DFT results

| Crystal | Case | Theory | Remark | Si 2p3/2 BE (vs. E_vac of the adsorbate-free surface, one-point calibration to experiment) [eV] | Si 2p3/2 CLS relative to the substrate component [eV] |
|---|---|---|---|---|---|
| surface of dried amorphous SiO2, with exposed Si atoms under strain and 1.4 free OH per square nanometre | surface Si atom (bonded to 3 O, and to N of the adsorbate; 0.9 Å below the adsorbate-free surface's top heavy atom) beside reacted Zr(NEtMe)4 (split into C9H24N3Zr (on O and Si) and C3H8N (on Si)), surface concentration Γ = 0.69 nm⁻² | PBEsol ΔSCF on r2SCAN+rVV10 geometries | its lab check passed, but had no case like this; one small patch, and a learned potential made the glass; the surface is metastable, as it has a lower form; other products may be lower | 106.90 | -1.67 |